First-principles data

[HSE06 hybrid DFT] MgYSc2O in P4/mmm, No. 123, neutral Mg-on-Y antisite defect (MgY), 30-atom cell, chemical potentials of the pure elements (remark: doubtful: it includes the strain energy of another functional's geometry): energy of formation = 1.0 eV
[HSE06 hybrid DFT] Sc2ZrNiCu2Al3 in Amm2, No. 38, neutral Zr-on-Cu antisite defect (ZrCu), 36-atom cell, chemical potentials of the pure elements (remark: doubtful: it includes the strain energy of another functional's geometry): energy of formation = 2.9 eV
[r2SCAN meta-GGA] TaNb6MoC4 in P3m1, neutral Nb vacancy (site 5 of 6), 48-atom cell, from the pure elements: energy of formation = 4.9 eV
[GGA-PBEsol] TaNi14Ga in P4/mmm, neutral Ni vacancy (site 3 of 5), 32-atom cell, from the pure elements: energy of formation = 2.0 eV